Computed values

Compound & Symmetry & Case & Functional & Calculated widest band gap in the vicinity of the Fermi level [eV] & Calculated electronic gap between occupied and empty levels [eV] & Cell spin magnetic moment [Bohr magnetons] & Maximum atom-resolved spin moment [Bohr magnetons] \\
\hline
orthorhombic GaInAsP & Pmm2 & neutral gallium antisite on the arsenic site (Ga$_{As}$) (next to 4 Ga), 24-atom supercell & PBE0 & 0.656 & 0.000 & 0.000 & 0.000 \\